DFT results

rev-vdW-DF2 predicts that ordered AlSe$_{0.5}$S$_{0.5}$ (P2$_{1}$/m, no. 11) has a directional harmonic mean hole mass ⟨1/m$_{h}$*⟩⁻¹ of 0.520 m_0, a Hill-averaged shear modulus G$_{H}$ of 18.44 GPa, a Hill Young's modulus E$_{H}$ of 46.23 GPa and an isotropic Poisson ratio (VRH) of 0.253. r²SCAN predicts that ZrSn3S7Se (R3m) has a directional harmonic mean hole mass ⟨1/m$_{h}$*⟩⁻¹ of 1.028 m_0. rev-vdW-DF2 gives InSbSSe$_{2}$ (P3m1, no. 156) (+1% uniaxial deformation along [11$\bar{2}$0], cell otherwise fixed) a directional harmonic mean hole mass ⟨1/m$_{h}$*⟩⁻¹ of 0.469 m_0, a median optical transition energy of 2.850 eV, a strain-induced change in total energy of 0.560 meV/atom and an applied uniaxial stress (σ > 0 for tension) of 0.756 GPa. r²SCAN predicts that spinel ZnGa2O4 (Fd-3m) (+1% biaxial strain in the (001) plane) (remark: doubtful) has a directional harmonic mean hole mass ⟨1/m$_{h}$*⟩⁻¹ of 1.611 m_0. PBEsol gives CaGaAsO (P6$_{3}$mc, no. 186) (+0.75% [0001]/[1$\bar{1}$00] shear strain) a directional harmonic mean hole mass ⟨1/m$_{h}$*⟩⁻¹ of 0.210 m_0, a strain-induced change in total energy of 0.100 meV/atom and a shear component of the stress tensor of 0.230 GPa. MS1 predicts that Hf$_{2}$FePdP$_{2}$ (P$\bar{4}$m2, no. 115) has a directional harmonic mean hole mass ⟨1/m$_{h}$*⟩⁻¹ of 0.807 m_0. LDA predicts that calcium metaniobate (C2/m, no. 12) has a directional harmonic mean hole mass ⟨1/m$_{h}$*⟩⁻¹ of 1.250 m_0. LDA gives a 2D slab of ordered MoS$_{1.5}$Te$_{0.5}$ (remark: doubtful) a directional harmonic mean hole mass ⟨1/m$_{h}$*⟩⁻¹ of 0.766 m_0. SCAN predicts that scheelite-type scandium vanadate (I4$_{1}$/a, no. 88) (remark: doubtful) has a directional harmonic mean hole mass ⟨1/m$_{h}$*⟩⁻¹ of 1.843 m_0. vdW-DF-cx gives LiFeF6 (R-3) (remark: doubtful) a directional harmonic mean hole mass ⟨1/m$_{h}$*⟩⁻¹ of 6.293 m_0. r2SCAN+rVV10 gives H2Ca2O3 (P-3m1) (remark: doubtful) a directional harmonic mean hole mass ⟨1/m$_{h}$*⟩⁻¹ of 1.465 m_0. LDA predicts that Y$_{2}$SnTe$_{4}$ (Cm, no. 8) (remark: doubtful) has a directional harmonic mean hole mass ⟨1/m$_{h}$*⟩⁻¹ of 1.219 m_0.